With ωB97M-V//ωB97X-D3(BJ), we obtain for the gas-phase dissociative ionization e⁻ + MoO2Cl2(NHMe2) → MoO2Cl2 + HNMe2⁺ + 2 e⁻ (remark: not checked against measurements) a thermodynamic threshold energy at 0 K of 9.13 eV.
Calculations on the gas-phase dissociative ionization e⁻ + SnMe3(CH2SiMe3) → SnMe2(CH2SiMe3) + CH3⁺ + 2 e⁻ with B2GP-PLYP-D3(BJ)//ωB97X-D3(BJ) (remark: not checked against measurements) yield a thermodynamic threshold energy at 0 K of 12.69 eV.
Calculations on the gas-phase dissociative electron attachment e⁻ + GeMe2(OMe) → GeMe2 + OCH3⁻ with ωB97M-V//ωB97X-D3(BJ) (remark: not checked against measurements; a structure keeps a stray imaginary mode) yield a thermodynamic threshold energy at 0 K of 1.10 eV.
With B2GP-PLYP-D3(BJ)//ωB97X-D3(BJ), we obtain for the gas-phase DI process [ZnF2]2 + e⁻ → ZnF2 + ZnF2⁺ + 2 e⁻ (remark: not checked against measurements) a thermodynamic threshold energy at 0 K of 15.03 eV.
With ωB97M-V//ωB97X-D3(BJ), we obtain for the gas-phase ion-pair formation e⁻ + In(CH2tBu)Cl2 → In(CH2tBu)Cl⁺ + Cl⁻ + e⁻ (remark: not checked against measurements) a thermodynamic threshold energy at 0 K of 6.94 eV.
Calculations on the gas-phase dissociative electron attachment e⁻ + ClO2 → ClO + O⁻ with ωB97M-V//ωB97X-D3(BJ) (remark: not checked against measurements) yield a thermodynamic threshold energy at 0 K of 0.95 eV.
With PBE0-D3(BJ)//ωB97X-D3(BJ), we obtain for the gas-phase DEA reaction ReOCl + e⁻ → ReCl + O⁻ (remark: not checked against measurements; a ground state's spin is unsure) a thermodynamic threshold energy at 0 K of 5.20 eV.
Calculations on the gas-phase dissociative ionization e⁻ + c-C4F8 → c-C4F7⁺ + F + 2 e⁻ (parent molecule: octafluorocyclobutane) with B2GP-PLYP-D3(BJ)//ωB97X-D3(BJ) (remark: this method's mean absolute error is over its lab check's limit) yield a thermodynamic threshold energy at 0 K of 14.94 eV.
With ωB97M-V//ωB97X-D3(BJ), we obtain for the gas-phase ion-pair formation e⁻ + ScCl2(NEtMe) → ScCl2⁻ + NEtMe⁺ (rearranged) + e⁻ (remark: not checked against measurements) a thermodynamic threshold energy at 0 K of 7.40 eV.
Calculations on the gas-phase dissociative electron attachment e⁻ + Rh(acac)(C2H4)2 → Rh(acac)(C2H4)⁻ + C2H4 (acac: acetylacetonato) with r2SCAN-D4//ωB97X-D3(BJ) (remark: not checked against measurements) yield a thermodynamic threshold energy at 0 K of 0.92 eV.
With ωB97M-V//ωB97X-D3(BJ), we obtain for dissociative electron ionisation of an isolated AlFBr2 molecule giving neutral AlFBr, Br⁺ and 2 outgoing electrons (remark: not checked against measurements) a thermodynamic threshold energy at 0 K of 15.92 eV.
Calculations on the gas-phase electron-impact dissociative ionization e + SnH3Cl → SnH3⁺ + Cl + 2e with PBE0-D3(BJ)//ωB97X-D3(BJ) (remark: not checked against measurements) yield a thermodynamic threshold energy at 0 K of 11.55 eV.
With ωB97M-V//ωB97X-D3(BJ), we obtain for the gas-phase dissociative electron attachment e⁻ + SeHMe → SeH⁻ + CH3 (remark: not checked against measurements) a thermodynamic threshold energy at 0 K of 0.55 eV.
With PBE0-D3(BJ)//ωB97X-D3(BJ), we obtain for the gas-phase dissociative electron attachment e⁻ + Sn(NHMe)4 → Sn(NHMe)3 + NHMe⁻ (remark: not checked against measurements) a thermodynamic threshold energy at 0 K of 2.24 eV.
With ωB97M-V//ωB97X-D3(BJ), we obtain for the gas-phase electron-impact dissociative ionization e + SnH3(NH2) → SnH2(NH2)⁺ + H + 2e (remark: not checked against measurements) a thermodynamic threshold energy at 0 K of 9.99 eV.
Calculations on the gas-phase dissociative electron attachment e⁻ + SiEt(OMe) → Si(OMe)⁻ + C2H5 with r2SCAN-D4//ωB97X-D3(BJ) (remark: not checked against measurements) yield a thermodynamic threshold energy at 0 K of 2.05 eV.
Calculations on the gas-phase DEA reaction CrO2Cl2 + e⁻ → CrOCl2 + O⁻ with PBE0-D3(BJ)//ωB97X-D3(BJ) (remark: not checked against measurements; the double hybrid and the other functionals disagree) yield a thermodynamic threshold energy at 0 K of 2.17 eV.
With B2GP-PLYP-D3(BJ)//ωB97X-D3(BJ), we obtain for the gas-phase dissociative electron attachment e⁻ + HfI(NMe2)2 → HfI(NMe2) + NMe2⁻ (remark: not checked against measurements) a thermodynamic threshold energy at 0 K of 3.54 eV.
Calculations on the gas-phase electron-impact dissociative ionization e + SnH(NH2)3 → Sn(NH2)3⁺ + H + 2e with r2SCAN-D4//ωB97X-D3(BJ) (remark: not checked against measurements; a structure keeps a stray imaginary mode) yield a thermodynamic threshold energy at 0 K of 9.53 eV.
With ωB97M-V//ωB97X-D3(BJ), we obtain for the gas-phase dissociative electron attachment e⁻ + HfCl2(NMe2) → HfCl(NMe2)⁻ + Cl (remark: not checked against measurements) a thermodynamic threshold energy at 0 K of 4.61 eV.
With B2GP-PLYP-D3(BJ)//ωB97X-D3(BJ), we obtain for PH⁻ formation through loss of neutral CF3 in DEA to gaseous PH(CF3) (remark: not checked against measurements) a thermodynamic threshold energy at 0 K of 1.85 eV.
Calculations on the gas-phase DEA reaction MoH2F + e⁻ → MoH2 + F⁻ with r2SCAN-D4//ωB97X-D3(BJ) (remark: not checked against measurements) yield a thermodynamic threshold energy at 0 K of 1.96 eV.
Calculations on the gas-phase dissociative electron attachment e⁻ + Rh(C5Me5)(cod) → Rh(C5Me5)⁻ + cod (cod: 1,5-cyclooctadiene) with PBE0-D3(BJ)//ωB97X-D3(BJ) (remark: not checked against measurements) yield a thermodynamic threshold energy at 0 K of 3.23 eV.
With ωB97M-V//ωB97X-D3(BJ), we obtain for the NO⁻ + Fe(CO)2(NO) fragmentation channel in DEA to gaseous Fe(CO)2(NO)2 (remark: not checked against measurements; spin-contaminated) a thermodynamic threshold energy at 0 K of 1.46 eV.